Calculations on Lu2W3O12 (space group Pbcn) with r2SCAN with the gap of HSE06, with independent particles yield a largest principal static electronic refractive index n(0) of 1.73 and a Wemple–DiDomenico oscillator energy of 9.8 eV.
Calculations on CaPbTi₂O₆ (space group Amm2, #38) with r2SCAN with the gap of HSE06, with independent particles yield a largest principal static electronic refractive index n(0) of 2.19 and a Wemple–DiDomenico oscillator energy of 8.3 eV.
With r2SCAN with the gap of HSE06, with independent particles, we obtain for Ca3Zr2O7 (space group Cmcm) a largest principal static electronic refractive index n(0) of 1.96 and a Wemple–DiDomenico oscillator energy of 9.5 eV.
With r2SCAN with the gap of HSE06, with independent particles, we obtain for Ca₂Al₂Sn₂O₉ (space group Pbcn, #60) a largest principal static electronic refractive index n(0) of 1.80 and a Wemple–DiDomenico oscillator energy of 10.9 eV.
With r2SCAN with the gap of HSE06, with independent particles, we obtain for Dion–Jacobson layered perovskite KCa₂Nb₃O₁₀ (space group P2₁/m, #11) a largest principal static electronic refractive index n(0) of 2.05 and a Wemple–DiDomenico oscillator energy of 8.7 eV.
Calculations on CuAsS₂ (space group Pnma, #62) with r2SCAN with the gap of HSE06, with independent particles yield a largest principal static electronic refractive index n(0) of 3.55 and a Wemple–DiDomenico oscillator energy of 3.5 eV.
Calculations on BaSrLuBiO₆ (space group F4̄3m, #216) with r2SCAN with the gap of HSE06, with independent particles yield a largest principal static electronic refractive index n(0) of 2.02 and a Wemple–DiDomenico oscillator energy of 8.1 eV.
Calculations on Mg2Te3O8 (space group C2/c) with r2SCAN with the gap of HSE06, with independent particles yield a largest principal static electronic refractive index n(0) of 2.00 and a Wemple–DiDomenico oscillator energy of 8.1 eV.
With r2SCAN+rVV10 with the gap of HSE06, with independent particles, we obtain for corundum-type In₂S₃ a largest principal static electronic refractive index n(0) of 2.75 and a Wemple–DiDomenico oscillator energy of 5.0 eV.
Calculations on cubic SrTiO3 (space group Pm-3m) (gap: own) with r2SCAN with the gap of VASP's r2SCAN, with independent particles yield a largest principal static electronic refractive index n(0) of 2.37 and a Wemple–DiDomenico oscillator energy of 5.6 eV.
With r2SCAN with the gap of HSE06, with independent particles, we obtain for Ca₂Ti₃O₈ (space group C2/m, #12) a largest principal static electronic refractive index n(0) of 2.10 and a Wemple–DiDomenico oscillator energy of 8.0 eV.
Calculations on Li₂CaGeO₄ (space group I4̄2m, #121) with r2SCAN with the gap of HSE06, with independent particles yield a largest principal static electronic refractive index n(0) of 1.74 and a Wemple–DiDomenico oscillator energy of 11.2 eV.
Calculations on CaAl2O4 (space group P21) with r2SCAN with the gap of HSE06, with independent particles yield a largest principal static electronic refractive index n(0) of 1.64 and a Wemple–DiDomenico oscillator energy of 12.4 eV.
With r2SCAN with the gap of HSE06, with independent particles, we obtain for Ca₃CdO₄ (space group Pm3̄m, #221) a largest principal static electronic refractive index n(0) of 1.94 and a Wemple–DiDomenico oscillator energy of 8.6 eV.
With r2SCAN with the gap of HSE06, with independent particles, we obtain for CaY2Ge4O12 (space group Cmme) a largest principal static electronic refractive index n(0) of 1.78 and a Wemple–DiDomenico oscillator energy of 11.3 eV.
With r2SCAN with the gap of HSE06, with independent particles, we obtain for scheelite-type BaMoO₄ (space group I4₁/a, #88) a largest principal static electronic refractive index n(0) of 1.95 and a Wemple–DiDomenico oscillator energy of 9.1 eV.
Calculations on chalcopyrite ZnGeAs2 (space group I-42d) with r2SCAN with the gap of HSE06, with independent particles yield a largest principal static electronic refractive index n(0) of 3.51 and a Wemple–DiDomenico oscillator energy of 3.2 eV.
Calculations on Pb2TiO(AsO4)2 (space group C2/c) (gap: own) with r2SCAN with the gap of HSE06, with independent particles yield a largest principal static electronic refractive index n(0) of 2.16 and a Wemple–DiDomenico oscillator energy of 7.3 eV.
Calculations on Ruddlesden-Popper Sr₂TiO₄ (space group I4/mmm, #139) with r2SCAN with the gap of HSE06, with independent particles yield a largest principal static electronic refractive index n(0) of 2.07 and a Wemple–DiDomenico oscillator energy of 8.2 eV.
Calculations on Ti₂SnO₆ (space group P3̄1m, #162) with r2SCAN with the gap of HSE06, with independent particles yield a largest principal static electronic refractive index n(0) of 2.31 and a Wemple–DiDomenico oscillator energy of 7.3 eV.
Calculations on Ag₂ZnIn₂S₅ (space group Cm, #8) with r2SCAN with the gap of HSE06, with independent particles yield a largest principal static electronic refractive index n(0) of 2.48 and a Wemple–DiDomenico oscillator energy of 4.8 eV.
Calculations on Sr2GaSbO6 (space group I4/m) with r2SCAN with the gap of HSE06, with independent particles yield a largest principal static electronic refractive index n(0) of 1.93 and a Wemple–DiDomenico oscillator energy of 9.7 eV.
With r2SCAN with the gap of HSE06, with independent particles, we obtain for Ba₂YInTe₅ (space group Cmc2₁, #36) a largest principal static electronic refractive index n(0) of 2.74 and a Wemple–DiDomenico oscillator energy of 4.1 eV.
Calculations on orthorhombic La₂TiO₅ with r2SCAN with the gap of HSE06, with independent particles yield a largest principal static electronic refractive index n(0) of 1.99 and a Wemple–DiDomenico oscillator energy of 9.4 eV.
Calculations on InTaO₃ (space group C2/m, #12) with r2SCAN with the gap of HSE06, with independent particles yield a largest principal static electronic refractive index n(0) of 2.35 and a Wemple–DiDomenico oscillator energy of 5.1 eV.
With r2SCAN+rVV10 with the gap of HSE06, with independent particles, we obtain for K₂NaInSb₂ (space group Cmce, #64) a largest principal static electronic refractive index n(0) of 3.02 and a Wemple–DiDomenico oscillator energy of 3.1 eV.
With r2SCAN with the gap of HSE06, with independent particles, we obtain for TiSn₂O₄ (space group P4₂/mbc, #135) a largest principal static electronic refractive index n(0) of 2.47 and a Wemple–DiDomenico oscillator energy of 5.2 eV.
Calculations on BiAl(BO₃)₂ (space group R3̄, #148) with r2SCAN with the gap of HSE06, with independent particles yield a largest principal static electronic refractive index n(0) of 1.98 and a Wemple–DiDomenico oscillator energy of 9.3 eV.
With r2SCAN with the gap of HSE06, with independent particles, we obtain for Sr₅Nb₄O₁₅ (space group P3̄m1, #164) (gap: HSE06) a largest principal static electronic refractive index n(0) of 2.12 and a Wemple–DiDomenico oscillator energy of 8.4 eV.
With r2SCAN with the gap of HSE06, with independent particles, we obtain for HgTeO4 (space group P2/c) a largest principal static electronic refractive index n(0) of 2.06 and a Wemple–DiDomenico oscillator energy of 8.3 eV.
With r2SCAN with the gap of HSE06, with independent particles, we obtain for Ag₄GeTe₄ (space group P2₁/c, #14) a largest principal static electronic refractive index n(0) of 3.35 and a Wemple–DiDomenico oscillator energy of 2.5 eV.
With r2SCAN+rVV10 with the gap of HSE06, with independent particles, we obtain for defect chalcopyrite CdIn2Te4 (space group I-4) a largest principal static electronic refractive index n(0) of 2.90 and a Wemple–DiDomenico oscillator energy of 4.0 eV.